Calculated properties

The reaction Al-O + NH3 → Al-NH2 + H-O of one molecule with one Al-O bond in non-crystalline Al3O3N (for the bond with the lowest-energy transition state found) was studied in r2SCAN on r2SCAN+rVV10 geometries (remark: barely checked against measurements; a learned potential made the glass; probably about 0.2 eV too low, to judge by coupled cluster on molecules; the search is unsure in glasses with a metal; the attacked bond doesn't fully break; a higher saddle may lie on the way; includes the molecule's move from another atom, where it may react more easily), where its activation barrier (from the molecule's lowest state beside the bond) equals 0.58 eV.
Tungsten in an interstitial position in α-Al2O3 (R-3c) (N↑ − N↓ equivalent to 0 μB at q = 0 and 1 μB at q = -1) was studied in HISS (remark: a lower electronic state was found; one charge is never the lowest (negative U); one vibration describes it poorly; such values missed their lab check), where its Huang Rhys factor (charge 0, from the geometry of charge -1) equals 67, its effective phonon energy (charge 0, along the 0/-1 configuration coordinate) equals 44 meV, its effective phonon energy (charge -1, along the 0/-1 configuration coordinate) equals 55 meV and its emission width at 0 K (hole capture at charge -1) equals 0.51 eV.
Silicon on the lanthanum site in hexagonal La2O3 (P-3m1) (total magnetic moment 1 μB for q = 0 and 0 μB for q = -1, metastable configuration at q = 0) was studied in DD-r2SCAN (remark: one charge is never the lowest (negative U); such values missed their lab check), where its relaxation energy (charge 0, from the geometry of charge -1) equals 1.41 eV, its Huang Rhys factor (charge 0, from the geometry of charge -1) equals 39, its effective phonon energy (charge 0, along the 0/-1 configuration coordinate) equals 32 meV, its relaxation energy (charge -1, from the geometry of charge 0) equals 1.36 eV, its Huang Rhys factor (charge -1, from the geometry of charge 0) equals 36 and its effective phonon energy (charge -1, along the 0/-1 configuration coordinate) equals 33 meV.
Within r2SCAN+rVV10, a free-standing (001) film of 6 cation layers cut from polar orthorhombic (Pca21) ZrO2 (polar axis c, 1×2 cell, with 2 × (OH⁻ added on the positive face and H⁺ added on the negative face), doped with 1 Ca for Zr and 1 O vacancy per 53 Å² cell, dopants in the middle layers) (remark: not checked against measurements; sensitive to the arrangement of H; the k-mesh can miss a band edge) is found to have an ionisation energy (polarization's positive face) of 6.58 eV, an ionisation energy (polarization's negative face) of 6.94 eV, an electron affinity (polarization's positive face) of 2.61 eV, an electron affinity (polarization's negative face) of 2.97 eV and a theoretical band gap (counting any surface states) of 3.97 eV.
Within PBEsol (partly with r2SCAN force constants) + T-matrix and Boltzmann transport, interstitial Fe in beta-Si3N4 (P63/m) (neutral, 2 unpaired electrons, 1e20 defects/cm³, averaged over directions) (remark: the same calculation in r2SCAN missed its lab check; leaves out scattering by the defect's spin or reorientation; may not be converged in the phonon mesh; this method makes the pure crystal's conductivity far too high; rough, as an atom is too loosely held to be harmonic) is found to have an added thermal resistivity at 300 K of 4.3 m K/kW.
Within r2SCAN+rVV10, osmium-doped 2H-MoTe2 (P63/mmc) at a doping level of 5.4×10²⁰ atoms/cm³ (4.17% Mo-site substitution) (bulk layered crystal, periodic array of neutral dopants, at the undoped r2SCAN+rVV10 lattice, a competing form, site symmetry -6m2) (remark: not checked against measurements) is found to have an energy relative to the preferred form with site symmetry mm2 of 0.31 eV, a mean nearest-neighbor distance of Os of 2.672 Å, a displacement of Os from the lattice site of 0.00 Å and a magnetic moment per dopant of 1.81 μB.
The band of the Mo-Cl stretch of Cl bonded to Mo and Ru (one mode per cell) at the reacting site after the step MoO2Cl2 → MoO2Cl* + Cl* on O/Ru(0001) at θ = 1/4 ML, hcp hollow sites, (2×2) (supercell cross-section 1.0 nm²) was studied in r2SCAN+rVV10 (remark: not checked against measurements; the product may have lower forms), where its infrared intensity (per cell, field normal to the surface) equals 0.9 km/mol.
An O atom (bonded to 1 Al at 1.88 Å and 2 Ge at 1.91 to 1.92 Å; 4.2 Å from the defect's centre; 0.6 Å into the amorphous Al2O3 from the interface) at a Ge dangling bond (backed by three Ge) with N in place of the Ge (charge -1; spin moment 1 μB; 1.2 Å into the Ge from the interface) in a stack of Al2O3/Ge(001) was studied in HSE (remark: one small model of the interface), where its intrinsic-atomic-orbital (IAO) charge of O (ground state) equals -0.77 e.
Within r2SCAN on r2SCAN+rVV10 geometries, intact adsorbed HexSH on hydroxylated anatase TiO2(001), with 4.7 terminal OH per nm² (coverage 0.78 per nm²) (remark: the real surface's full reconstruction is left out) is found to have a shift of the vacuum level by the adsorbate (relative to the adsorbate-free surface) of -0.58 eV.
A surface O atom (bonded to O and 2 In; 0.2 Å below the adsorbate-free surface's top heavy atom) beside reacted F2 (split into 2 × F (on In)) on adsorbate-free In2O3(111) in the bixbyite structure (adsorbate coverage of 0.56 per nm²) was studied in r2SCAN+rVV10 (remark: other products may be lower), where its bond length O-O equals 1.51 Å, its shortest bond length O-In equals 2.13 Å and its longest bond length O-In equals 2.42 Å.
ZrO2 (polar orthorhombic, No. 29) doped with La on 3.12% of cation sites and H on 1.56% of anion sites (cell relaxed to zero stress, single Zr31LaO63H SQS, all units switched together through Pbcm, oxygen penetrating the cation planes) was studied in DFT-LDA (remark: the same calculation in r2SCAN+rVV10 missed its lab check; real films switch at far lower fields), where its intrinsic coercive field from the path's steepest slope (forward) equals 14.2 MV/cm and its intrinsic coercive field from the path's steepest slope (backward) equals 14.3 MV/cm.
Within rev-vdW-DF2, the band of the bend of OH bonded to two Hf and Mo (mixed with the bend of OH bonded to two Hf; the higher in wavenumber of 2 such; one mode per cell) at the reacting site after the step O-H* + MoO2Cl2 → O-MoO2Cl* + HCl on hydroxylated monoclinic HfO2(001), with 7.6 bridging OH per nm² (1.1 nm² cell) (remark: not checked against measurements; the product may have lower forms) is found to have an infrared intensity (per cell, field normal to the surface) of 29 km/mol.
Rh segregated at the Σ9 (114)[1-10] symmetric tilt grain boundary in bcc Mo (solute coverage of one atom per 0.84 nm²) was studied in r²SCAN (remark: only its sign was checked against measurements), where its Rice-Wang change in the work of separation per solute atom (negative if embrittling) (solute at its most stable site on either fracture surface) equals -0.16 eV and its change in the work of separation per area (solute at its most stable site on either fracture surface) equals -0.03 J/m².
C_O defect near the interface between amorphous Al2O3 and the amorphous InGa3Zn2O8 beneath it (d_int = 5.9 Å (in a-InGa3Zn2O8, from interface #1)) was studied in TASK (remark: one site in one model; the glass itself may hold the carrier; includes a wider rearrangement of the stack; an unsure charge correction; the same calculation in HSE06 missed its lab check), where its transition level above valence band of amorphous InGa3Zn2O8 (+6/+4) equals 2.65 eV.
Si–O scission in SiO2 by F⁻(aq) with NH4⁺(aq) (cluster model: Si(OSiH3)(OH)F-OSiH3) (3 additional explicit water molecules, 1 M preassociated etchant, associative pathway) was studied in ωB97M-V/SMD//B3LYP-D4 (remark: this method missed its lab check), where its Gibbs energy barrier at 25 °C (largest rise from the reactants or any minimum reached first) equals 63.9 kJ/mol and its log10 of the Eyring rate per bond in s⁻¹ (25 °C, 1 mol/L of preassociated etchant) equals 1.6.
Within HSE06 (relaxed in HSE06) + transition-state theory with r2SCAN prefactors, H at an interstitial site in amorphous In-Ga-Zn oxide (In:Ga:Zn = 2:2:1 at. ratio) (simulation cell of 168 atoms, sample ID 7) (remark: a learned potential made the glass; the activation energy is too high, to judge by measurements) is found to have a log10 of the defect's diffusivity in cm²/s (charge +1, at 100 °C) of -15.5, a log10 of the defect's diffusivity in cm²/s (charge +1, at 200 °C) of -12.5, a log10 of the defect's diffusivity in cm²/s (charge +1, at 300 °C) of -10.7 and a log10 of the defect's diffusivity in cm²/s (charge +1, at 400 °C) of -9.4.
Within r2SCAN+rVV10, a free-standing (001) film of 6 cation layers cut from polar orthorhombic (Pca21) Hf0.5Zr0.5O2 (polar axis c, Hf and Zr in alternate planes, with 1 × (O replaced by N on the positive face and H⁺ added on the negative face) per 26 Å² cell) (remark: not checked against measurements) is found to have a change from the bulk in the spacing between cation layers 1 and 2 (counted from the polarization's positive face) of -12.8 %, a change from the bulk in the spacing between cation layers 2 and 3 (counted from the polarization's positive face) of 1.6 % and a change from the bulk in the spacing between cation layers 3 and 4 (counted from the polarization's positive face) of -0.8 %.
Within HSE06//r2SCAN+rVV10, the reaction 1/2 F2(g) → F(surface) on initially bare 4H-SiC(11-20), after adsorbing 14.9 F per nm² (1.07 nm² cell) (remark: r2SCAN+rVV10 missed its lab check on metals; a rebuilt layer, which a real surface needn't reach) is found to have a mean reaction energy (from zero up to this coverage) of -4.28 eV and a mean reaction energy (from 11.2 per nm² up to this coverage) of -3.77 eV.
TiO2 in the rutile structure with V on 1 of the Ti sites and N on 1 of the O sites in 16 formula units (stress-free Cm structure, most stable atomic arrangement found) was studied in r2SCAN+rVV10 (remark: not checked against measurements), where its mean bond length of Ti equals 1.952 Å, its shortest bond of Ti equals 1.829 Å, its effective coordination number of Ti equals 5.9, its largest displacement of Ti from its ideal site equals 0.13 Å, its mean bond length of V equals 1.821 Å and its shortest bond of V equals 1.642 Å.
Scandium on the aluminum site paired with germanium on the aluminum site in AlN (most stable geometry for each charge state) was studied in r²SCAN (remark: not checked against measurements), where its relaxation volume (charge -1, Fermi level at the valence band top) equals 14.8 Å³, its relaxation volume (charge -1, Fermi level at the conduction band bottom) equals 8.0 Å³, its slope of the formation energy with tensile biaxial strain in the (001) plane (charge -1, Fermi level at the valence band top) equals -346 meV/%, its slope of the formation energy with tensile strain under uniaxial stress along [100] (charge -1, Fermi level at the valence band top, minimum over orientations) equals -137 meV/% and its slope of the formation energy with tensile strain under uniaxial stress along [100] (charge -1, Fermi level at the valence band top, maximum over orientations) equals -117 meV/%.
SiHBr3* dissociation to SiBr3* and H* on Mo/Si-terminated t-MoSi2(110) was studied in r2SCAN+rVV10//rev-vdW-DF2 (remark: not checked against measurements), where its reaction energy (each species adsorbed separately) equals 0.04 eV.
Within RPBE//rev-vdW-DF2, the reaction NH3* + Cl* → NH2* + HCl* on Al/Cu-terminated η2-CuAl(001) (axes b < c < a) (remark: a lower minimum lies just before the saddle) is found to have an activation barrier from the separately adsorbed reactants of 1.83 eV.
Within r²SCAN, a Ga atom (bonded to 4 O at 1.84 to 1.88 Å) in a-GaZnO (Ga:Zn = 1:1) (defect-free, melt-quenched sample 5) (remark: such values missed their lab check; a learned potential made the glass) is found to have a quadrupole coupling C_Q of ⁷¹Ga of 17.5 MHz and a field-gradient asymmetry η of 0.20.
Within r²SCAN, cubic Nb (Im-3m) ((112)[11-1] shear loading, all other σ_ij = 0) (remark: the structure may change to another form before the highest stress) is found to have a lowest phonon frequency (over a small supercell's wavevectors without the translations, negative if imaginary, at 17.5% shear strain) of 2.25 THz and a lowest phonon frequency (over a small supercell's wavevectors without the translations, negative if imaginary, at 28% shear strain) of 1.82 THz.
Within PBEsol ΔSCF on r2SCAN+rVV10 geometries, a surface Cl atom (bonded to Si of the adsorbate; 0.1 Å below the adsorbate-free surface's top heavy atom) beside reacted SiCl2 (turned into Cl3Si (with Cl from the slab, on Si)) on Cl–Si(100)(2×1) with one Si–Cl bond per dimer atom (adsorbate coverage of 0.85 per nm²) (remark: its lab check passed, but had no case like this; other products may be lower) is found to have a core-level Cl 2p3/2 binding energy (from the vacuum level of the adsorbate-free surface, calibrated to one measured line) of 204.79 eV.
The removal of one surface atom as GeCl4(g) on H-passivated Ge(111) (one H per top Ge atom) in which 7.2 H/nm² have been swapped for Cl (1.25 nm^2 surface supercell) was studied in r2SCAN+rVV10 (remark: not checked against measurements; an upper bound), where its removal energy (at the easiest site found, with any ligands taken from the surface) equals 5.15 eV.
the reactant complex of the gas-phase ligand exchange Ru(Me-amd)2(CO)2 + SiH2I2 → Ru(Me-amd)I(CO)2 + SiH2IN(C(CH3)(NCH3))(CH3) (singlet; Me-amd: N,N'-dimethylacetamidinate) was studied in PBE0-D3(BJ)//ωB97X-D3(BJ) (remark: not checked against measurements), where its enthalpy at 298 K relative to the separated reactants equals -52.2 kJ/mol.
A Zn atom (bonded to 4 O; 3.70 Å from the defect) at interstitial H (charge +1; as a hydroxyl; nearest metals Zn at 2.3 Å, Zn at 2.3 Å, Zn at 2.6 Å, In at 2.6 Å and In at 2.8 Å) in a-InZnO (In:Zn = 1:1) was studied in r²SCAN (remark: such values missed their lab check; a learned potential made the glass), where its quadrupole coupling C_Q of ⁶⁷Zn equals 19.3 MHz and its field-gradient asymmetry η equals 0.45.
An ordered monolayer of the amine C4H11N (R-NH2 → RNH2*, R = butyl) on bare RuO2(110) (2.55 molecules per nm², 1 per cell) was studied in BEEF-vdW on rev-vdW-DF2 geometries (remark: not checked against measurements; r2SCAN+rVV10's magnetism here may be an artefact), where its work function of the uncoated surface equals 5.78 eV.
Within HSE, a vacant phosphorus site paired with nitrogen on the phosphorus site in GaP (charge 0, spin 1/2, about C1 symmetry, nucleus: P with 4 Ga at 2.34 to 2.44 Å, 2.44 Å from the atom with the most spin) (remark: this charge is never the stable one; the isotropic part lacks core polarization) is found to have a principal ³¹P hyperfine value (smallest in size) of 140 MHz, a principal ³¹P hyperfine value (middle in size) of 143 MHz and a principal ³¹P hyperfine value (largest in size) of 201 MHz.
A free-standing (10-10) slab, 1.62 nm thick, of hexagonal NbSi2 (P6222) (23 atomic layers, symmetric Si termination, as-cut d_12 = 0.66 Å to the subsurface Si layer, T = 300 K, I ∥ [1-210]) was studied in r²SCAN (remark: not checked against measurements), where its ballistic conductance per width equals 4.75 G₀/nm, its ballistic conductance per cross-sectional area equals 0.227 ×10¹⁵ S/m², its ratio to the bulk's ballistic conductance per area equals 0.636 and its ratio to the bulk's conductivity (at the same constant relaxation time) equals 0.374.
Within HSE06 ΔSCF on r2SCAN geometries, an O atom (of a hydroxyl; neighbours Ga at 1.90 Å (which has 5 O), Ga at 2.10 Å (6 O); H at 0.973 Å; 0.97 Å from the defect) at interstitial H (charge +1; as a hydroxyl; nearest metals Ga at 2.3 Å, Ga at 2.6 Å, Ga at 2.7 Å, Ga at 2.7 Å and Ga at 2.9 Å) in amorphous Ga2O3 (remark: a learned potential made the glass; without the cell's charged background, about 0.2 eV higher per unit of positive charge) is found to have a core-level O 1s binding-energy shift (relative to its element's mean in the defect-free film) of 1.31 eV.